Computed values

r2SCAN+rVV10 run on MgO(110) covered by Cu3Au(111) finished: interfacial distance = 2.19 angstrom
r2SCAN+rVV10 run on Ir(110) [Fm-3m]/ScAl3N4(010) [Cm] [wurtzite (11-20)] (remark: this method failed a lab check: work of separation) finished: separation work = 3.21 J/m2
r2SCAN+rVV10 run on TaO2(110) [P4_2/mnm]/La2O3(01-11) [P-3m1] (remark: this method failed a lab check: work of separation) finished: separation work = 2.08 J/m2
r2SCAN+rVV10 with HSE06 band edges run on PbSe(100) [Fm-3m]/Ba2CaWO6(110) [I4/m] heterointerface finished: valence band lineup (film measured from the substrate) = 3.16 eV
r2SCAN+rVV10 with HSE06 band edges run on PbI2/PtSeTe bilayer (remark: this method failed a lab check: barrier for holes) finished: valence band lineup (bottom layer measured from the top layer) = 1.968 eV
r2SCAN meta-GGA run on IrGe/AlN(0001) Schottky junction finished: interfacial energy = 2.13 J/m2
r2SCAN+rVV10 run on P4/mbm Ta3B2(110) on P-3m1 SnS2(0001) finished: shortest nearest-neighbour distance across the interface = 2.42 angstrom, interface dipole potential = -0.90 eV
r2SCAN+rVV10 run on Sc-terminated ScB2(11−21) covered by Ga(010) finished: ideal work of separation (W_sep) = 2.70 J/m2, Wad (capped at 2γ_metal) = 2.64 J/m2, Young's contact angle = 0 °, interfacial distance = 1.09 angstrom
r2SCAN meta-GGA run on Gd on AlP(001) finished: interfacial energy = -2.13 J/m2
r2SCAN+rVV10 with HSE06 band edges run on film of MoO2(10-1) [P2_1/c] on SnSe(010) [Cmcm] (remark: this method failed a lab check: a barrier's change between two metals on one substrate) finished: n-type Schottky barrier height = 0.47 eV, p-type Schottky barrier height = 0.02 eV
r2SCAN+rVV10 run on TaSi2(0001) covered by K(110) finished: ideal work of separation (W_sep) = 0.90 J/m2, Wad (capped at 2γ_metal) = 0.26 J/m2, Young's contact angle = 0 °, interfacial distance = 2.76 angstrom
r2SCAN+rVV10 run on La(0001) [P6_3/mmc]/ZnGeAs2(101) [I-42d] (remark: this method failed a lab check: work of separation) finished: separation work = 2.17 J/m2
r2SCAN+rVV10 run on TmAu(100) [Pm-3m]/BaCu2O2(001) [I4_1/amd] (remark: this method failed a lab check: work of separation) finished: separation work = 3.05 J/m2
r2SCAN with HSE06 band edges run on AuIn2/Si(100) Schottky junction (remark: this method failed its lab check) finished: n-type Schottky barrier height = 0.67 eV, p-type Schottky barrier height = 0.45 eV
r2SCAN+rVV10 run on YPd3(100) [Pm-3m]/MgSb2O6(100) [P4_2/mnm] finished: shortest nearest-neighbour distance across the interface = 2.15 angstrom, interface dipole potential = -2.72 eV
r2SCAN+rVV10 run on ThN(100) [Fm-3m]/LaBi(100) [Fm-3m] finished: separation work = 1.18 J/m2, shortest nearest-neighbour distance across the interface = 2.63 angstrom, ΔΦ (film relative to the substrate) = -1.40 eV